Q: What does the Bethe-Salpeter equation (on r²SCAN's bands, from HSE06's gap) give for copper tantalum telluride (P-43m) (gap: HSE06)?
A: The first bright exciton energy (based on the HSE06 gap) is 2.12 eV.

Q: What does the Bethe-Salpeter equation (on r²SCAN's bands, from HSE06's gap) give for Ge6XeO12 (I-43m) (gap: HSE06)?
A: The first bright exciton energy (based on the HSE06 gap) is 4.32 eV.

Task: estimate the the Bethe-Salpeter equation (on r²SCAN's bands, from HSE06's gap) result for Li<sub>4</sub>TeCl<sub>2</sub> (Fddd) (gap: HSE06).
Answer: first bright exciton energy (based on the HSE06 gap) 4.07 eV